First-principles data

At the PBEsol level, RbNaPtF6 (P312) shows a volume per atom of 18.5 A^3/atom.
According to HSE06+BSE, ordered Ga0.25Al0.75N (P-43m) (under biaxial strain of -0.75% in the (111) plane) has an index of refraction n at a wavelength of 589 nm accounting for electron-hole attraction of 2.262.